Formula	Symmetry	System	Method	Remark	Energy relative to the Imm2 order [meV/atom]
AlIn2As3	Cm	Cm ordering	DFT (PBEsol)	doubtful: it includes the strain energy of another functional's geometry	6.349
Sn2CaSrO6	Pmma	Pmma-type order, 33% pairs of dissimilar atoms	DFT (LDA)	-	3.746